DFT results

crystal, system, theory, remark, phonon thermal conductivity k_ph at 300 K for a Casimir length of 20 nm [W m-1 K-1], phonon thermal conductivity k_ph at 300 K for a Casimir length of 100 nm [W m-1 K-1], phonon thermal conductivity k_ph at 300 K for a Casimir length of 1000 nm [W m-1 K-1]
zinc-blende SiC, "zinc on the silicon site, charge -2, no free-carrier scattering, 1e20 defects/cm³", HSE06 (partly with r²SCAN force constants) + T-matrix and Boltzmann transport, the same calculation in r2SCAN missed its lab check on dopants that give free carriers; the defect's scattering is probably a little low; may not be converged in the phonon mesh, 30.8, 68.6, 117